Simulation summary

When Na$_{2}$ZnSiSe$_{4}$ [I$\bar{4}$, No. 82] (4 GPa) is calculated with MS2, the hole effective mass m$_{h}$* harmonically averaged over directions is 0.543 m_e.